Computed values

Q: What does DFT (PBEsol) give for a (11-20)-oriented GeSiCSn surface (space group No. 160) (thickness t = 3.7 Å)?
A: The surface energy per unit area is 0.94 J/m2.